DFT results

Within r2SCAN meta-GGA, the (001) surface of Sr5Ca2 (C2/c) (15.9 Å film) is found to have a work function of 2.6 eV.
A (100)-oriented surface of Ni$_{8}$Co$_{4}$Fe (C2/m) (film 11.6 angstroms in thickness) was studied in DFT-LDA, where its work function equals 4.5 eV.
Within r2SCAN meta-GGA, a (11$\bar{2}$0)-oriented surface of FePtO$_{2}$ (R$\bar{3}$m) (film 8.3 angstroms in thickness) is found to have a work function of 4.6 eV.
Within optB88-vdW, a two-dimensional (2D) nanosheet of alpha-ruthenium(III) iodide (R$\bar{3}$) (2-layer-thick film) is found to have a work function of 5.5 eV.
A (100) film of NbW8 (about 10 Å thick) was studied in HSE06 hybrid DFT, where its work function equals 4.3 eV.
Within HSE06 hybrid DFT, a (110)-oriented surface of ZnCoRhMn (F$\bar{4}$3m) (film 4.1 angstroms in thickness) is found to have a work function of 4.2 eV.
The (010) surface of TiNbNi (Ima2) (9.1 Å film) was studied in r2SCAN meta-GGA, where its work function equals 3.5 eV.
Within DFT-LDA, a (11$\bar{2}$0)-oriented surface of ZnTi$_{4}$GeC$_{2}$ (P$\bar{6}$m2) (film 6.1 angstroms in thickness) is found to have a work function of 3.5 eV.